crystal & symmetry & method & remark & heat of formation [eV/atom] & expt. \\
\hline
In2GaPAs2 & Cm & DFT (LDA) & - & -0.3 & - \\
ordered Hf$_{0.5}$Zr$_{0.5}$TaSi$_{2}$ & Pmmm & optB86b-vdW & doubtful: it includes the strain energy of another functional's geometry & -0.4 & - \\
CaLiBi & P4/nmm & DFT-PBEsol & - & -0.8 & - \\
Fe$_{3}$Ga & I4/mmm & PET-OMat-S (machine-learned potential) & not the ground state; doubtful: it relaxed to a cell whose proportions differ from the given one's by over 8% & -0.1 & - \\
Sr$_{2}$TiSnO$_{6}$ & P4/mmm & TPSS & doubtful: it includes the strain energy of another functional's geometry & -2.7 & - \\
NbSi$_{4}$C$_{5}$ & R3m & PET-OMat-S (machine-learned potential) & - & -0.1 & - \\
Co$_{3}$Au$_{3}$Sb$_{2}$ & P4mm & PW91 & doubtful: it includes the strain energy of another functional's geometry & 0.2 & - \\
LaLuSc2O6 & Pm & DFT-PBEsol & - & -3.5 & - \\
K$_{2}$NaCr$_{8}$O$_{17}$ & Cm & PBE+U & - & -2.0 & - \\
HfSeN$_{2}$S & I$\bar{4}$m2 & PET-OMat-S (machine-learned potential) & - & -0.1 & - \\
Sr$_{2}$TeCl$_{2}$ & Ibam & DFT (LDA) & doubtful: it includes the strain energy of another functional's geometry & -2.1 & - \\
TiMoCo$_{4}$ & F$\bar{4}$3m & PET-OMat-S (machine-learned potential) & - & -0.1 & - \\
LiGaO$_{2}$ & P4/mmm & revPBE & doubtful: it includes the strain energy of another functional's geometry & -1.6 & - \\
Pb$_{4}$C$_{3}$Ge & P3m1 & DFT-PBE & doubtful: it includes the strain energy of another functional's geometry & 1.2 & - \\
AlBN$_{2}$ & P$\bar{6}$m2 & PBE+D3 & - & -0.5 & - \\
Zr$_{6}$AlSb & C2/m & DFT-PBE & doubtful: it includes the strain energy of another functional's geometry & -0.3 & - \\
ordered KTa$_{0.5}$Nb$_{0.5}$O$_{3}$ & Pmm2 & DFT-PBE & - & -2.6 & - \\
Sn3Pb2Si & Cm & DFT-PBEsol & - & 0.2 & - \\
BaSnZr2O6 & P4/mmm & DFT (LDA) & - & -3.3 & - \\
CoPtSi$_{2}$ & Pmm2 & DFT-PBEsol & doubtful: it includes the strain energy of another functional's geometry & -0.5 & - \\
VTaC$_{2}$ & P4/mmm & DFT-PBE & - & -0.5 & - \\
AlB$_{2}$N$_{3}$ & Cmcm & DFT (LDA) & doubtful: it includes the strain energy of another functional's geometry & -1.2 & - \\
W$_{3}$TiS$_{7}$Se & P3m1 & DFT (LDA) & doubtful: it includes the strain energy of another functional's geometry & -1.0 & - \\
MoReSe$_{4}$ & P$\bar{3}$m1 & DFT-PBE & doubtful: it includes the strain energy of another functional's geometry & -0.3 & - \\
monoclinic K$_{2}$SnCl$_{6}$ & - & DFT-r2SCAN & - & -1.7 & K2SnCl6 (Fm-3m): formation enthalpy = -1518 kJ/mol, or -1.748 eV/atom (single crystal, 298 K) \\
LiHfZr$_{2}$ & Pmm2 & SCAN & doubtful: it includes the strain energy of another functional's geometry & 0.3 & - \\
Au$_{2}$BiSbS$_{4}$ & Cc & DFT-PBEsol & doubtful: it includes the strain energy of another functional's geometry & -0.1 & - \\
Sc$_{4}$AlGaN$_{6}$ & C2 & DFT (LDA) & doubtful: it includes the strain energy of another functional's geometry & -1.8 & - \\
ordered SnGe$_{1.5}$Si$_{0.5}$N$_{4}$ & C2 & PBE+D3 & doubtful: it includes the strain energy of another functional's geometry & 0.0 & - \\
Ti2MoVSi4 & Pmmm & DFT-PBEsol & - & -0.5 & - \\
ordered Zr$_{0.25}$Ti$_{0.75}$O$_{2}$ & P1 & DFT-PBEsol & - & -3.2 & - \\
LiAgO & F$\bar{4}$3m & MS2 & - & -0.6 & - \\